DFT results

| Formula | Symmetry | Functional | Volume [Å³ per atom] |
|---|---|---|---|
| ZnGeCSe | I212121, No. 24 | PET-OMat-S+D3(BJ) (machine-learned potential) | 16.8 |